Calculated properties

Within binary-encounter-Bethe (BEB) theory on G0W0 levels//ωB97X-D3(BJ), gaseous PCl2(OSiMe3) (name: dichloro(trimethylsiloxy)phosphine) (remark: not checked against measurements) is found to have an electron-impact TICS at 70 eV of 24.2 Å², an electron-impact TICS at 100 eV of 23.3 Å², an electron-impact TICS at 200 eV of 18.1 Å², an electron-impact TICS at 500 eV of 10.5 Å² and an electron-impact TICS at 1000 eV of 6.29 Å².

Within binary-encounter-Bethe (BEB) theory on G0W0 levels//ωB97X-D3(BJ), gaseous SiHEt (name: ethylhydridosilicon) (remark: not checked against measurements) is found to have an electron-impact TICS at 70 eV of 10.5 Å², an electron-impact TICS at 100 eV of 9.80 Å², an electron-impact TICS at 200 eV of 7.38 Å², an electron-impact TICS at 500 eV of 4.16 Å² and an electron-impact TICS at 1000 eV of 2.48 Å².

Within binary-encounter-Bethe (BEB) theory on G0W0 levels//ωB97X-D3(BJ), gaseous TaCl4(NC4H8) (name: tetrachloro(pyrrolidino)tantalum) (remark: not checked against measurements) is found to have an electron-impact TICS at 70 eV of 31.2 Å², an electron-impact TICS at 100 eV of 30.0 Å², an electron-impact TICS at 200 eV of 23.4 Å², an electron-impact TICS at 500 eV of 13.5 Å² and an electron-impact TICS at 1000 eV of 8.16 Å².

Within binary-encounter-Bethe (BEB) theory on G0W0 levels//ωB97X-D3(BJ), gaseous ZrF3(NMe2) (name: (dimethylamido)trifluorozirconium) (remark: not checked against measurements) is found to have an electron-impact TICS at 70 eV of 15.0 Å², an electron-impact TICS at 100 eV of 15.4 Å², an electron-impact TICS at 200 eV of 13.1 Å², an electron-impact TICS at 500 eV of 8.20 Å² and an electron-impact TICS at 1000 eV of 5.10 Å².

Within binary-encounter-Bethe (BEB) theory on G0W0 levels//ωB97X-D3(BJ), gaseous TeMe(SH) (name: methyl(sulfanyl)tellurium) (remark: not checked against measurements) is found to have an electron-impact TICS at 70 eV of 13.2 Å², an electron-impact TICS at 100 eV of 12.2 Å², an electron-impact TICS at 200 eV of 8.98 Å², an electron-impact TICS at 500 eV of 4.97 Å² and an electron-impact TICS at 1000 eV of 2.94 Å².

gaseous HfF(NMe2)3 (name: tris(dimethylamido)fluorohafnium) was studied in binary-encounter-Bethe (BEB) theory on G0W0 levels//ωB97X-D3(BJ) (remark: not checked against measurements), where its electron-impact TICS at 70 eV equals 31.6 Å², its electron-impact TICS at 100 eV equals 30.9 Å², its electron-impact TICS at 200 eV equals 24.8 Å², its electron-impact TICS at 500 eV equals 14.7 Å² and its electron-impact TICS at 1000 eV equals 8.92 Å².

Within binary-encounter-Bethe (BEB) theory on G0W0 levels//ωB97X-D3(BJ), gaseous PH2Me (name: methylphosphine) (remark: not checked against measurements) is found to have an electron-impact TICS at 70 eV of 7.86 Å², an electron-impact TICS at 100 eV of 7.39 Å², an electron-impact TICS at 200 eV of 5.58 Å², an electron-impact TICS at 500 eV of 3.14 Å² and an electron-impact TICS at 1000 eV of 1.87 Å².

Within binary-encounter-Bethe (BEB) theory on G0W0 levels//ωB97X-D3(BJ), gaseous TeH (name: tellurium monohydride) (remark: not checked against measurements) is found to have an electron-impact TICS at 70 eV of 6.01 Å², an electron-impact TICS at 100 eV of 5.37 Å², an electron-impact TICS at 200 eV of 3.78 Å², an electron-impact TICS at 500 eV of 2.03 Å² and an electron-impact TICS at 1000 eV of 1.18 Å².